Computed values

We ran scalar-relativistic r2SCAN on an isolated pair of neutral Al and Hf atoms (lowest electronic state found, relative to the separate atoms) (remark: not checked against measurements) and found that its potential energy of interaction with the atoms 0.6 Å apart is 732.9 eV, its potential energy of interaction with the atoms 0.7 Å apart is 427.2 eV and its potential energy of interaction with the atoms 0.8 Å apart is 266.9 eV. We ran scalar-relativistic ωB97M-V on an isolated pair of neutral La and Hg atoms (lowest electronic state found, relative to the separate atoms) (remark: not checked against measurements) and found that its potential energy of interaction with the atoms 0.4 Å apart is 9392.0 eV, its potential energy of interaction with the atoms 0.45 Å apart is 6585.9 eV, its potential energy of interaction with the atoms 0.5 Å apart is 4773.2 eV, its potential energy of interaction with the atoms 0.6 Å apart is 2640.0 eV, its potential energy of interaction with the atoms 0.7 Å apart is 1523.5 eV and its potential energy of interaction with the atoms 0.8 Å apart is 924.9 eV. We ran scalar-relativistic MP2 on an isolated neutral Mn–Fe atom pair (lowest-lying state found, measured from the free-atom dissociation limit) (remark: not checked against measurements) and found that its potential energy of interaction with the atoms 0.25 Å apart is 7158.6 eV, its potential energy of interaction with the atoms 0.3 Å apart is 4589.3 eV, its potential energy of interaction with the atoms 0.35 Å apart is 3109.0 eV, its potential energy of interaction with the atoms 0.4 Å apart is 2202.1 eV, its potential energy of interaction with the atoms 0.45 Å apart is 1568.9 eV and its potential energy of interaction with the atoms 0.5 Å apart is 1089.3 eV. We ran scalar-relativistic CCSD(T) on an isolated neutral Si–K atom pair (lowest-lying state found, measured from the free-atom dissociation limit) (remark: not checked against measurements) and found that its potential energy of interaction with the atoms 0.15 Å apart is 9544.1 eV, its potential energy of interaction with the atoms 0.2 Å apart is 5488.6 eV, its potential energy of interaction with the atoms 0.25 Å apart is 3456.8 eV, its potential energy of interaction with the atoms 0.3 Å apart is 2358.1 eV, its potential energy of interaction with the atoms 0.35 Å apart is 1709.2 eV and its potential energy of interaction with the atoms 0.4 Å apart is 1222.0 eV. We ran scalar-relativistic CCSD(T) on an isolated neutral F–Zn atom pair (lowest-lying state found, measured from the free-atom dissociation limit) (remark: not checked against measurements) and found that its potential energy of interaction with the atoms 0.15 Å apart is 9160.2 eV, its potential energy of interaction with the atoms 0.2 Å apart is 5203.2 eV, its potential energy of interaction with the atoms 0.25 Å apart is 3277.1 eV, its potential energy of interaction with the atoms 0.3 Å apart is 2213.9 eV, its potential energy of interaction with the atoms 0.35 Å apart is 1492.9 eV and its potential energy of interaction with the atoms 0.4 Å apart is 1023.2 eV. When an isolated neutral Y–I atom pair (lowest-lying state found, measured from the free-atom dissociation limit) is calculated with scalar-relativistic PBE0 (remark: not checked against measurements), the potential energy of interaction with the atoms 2.4 Å apart is -2.976 eV. When an isolated neutral P–S atom pair (lowest-lying state found, measured from the free-atom dissociation limit) is calculated with scalar-relativistic MP2 (remark: not checked against measurements), the potential energy of interaction with the atoms 1.5 Å apart is 0.765 eV, the potential energy of interaction with the atoms 1.6 Å apart is -1.985 eV and the potential energy of interaction with the atoms 1.8 Å apart is -4.141 eV. When an isolated neutral Ne–Ni atom pair (lowest-lying state found, measured from the free-atom dissociation limit) is calculated with scalar-relativistic r2SCAN (remark: not checked against measurements), the potential energy of interaction with the atoms 1.6 Å apart is 2.148 eV, the potential energy of interaction with the atoms 1.8 Å apart is 0.842 eV, the potential energy of interaction with the atoms 2 Å apart is 0.363 eV, the potential energy of interaction with the atoms 2.2 Å apart is 0.173 eV, the potential energy of interaction with the atoms 2.4 Å apart is 0.087 eV and the potential energy of interaction with the atoms 2.6 Å apart is 0.043 eV.